Simulation summary

Crystal & System & Theory & Bond length H-Ge (at the defect, 64-site cell, one k-point) [Å] \\
\hline
zinc-blende Si0.5Ge0.5 & H in an interstitial position adjacent to a Si monovacancy (H_i–V_Si), ordered alloy host, Cs-symmetric defect with charge 0 & HSE06 at r2SCAN's lattice & 1.541 \\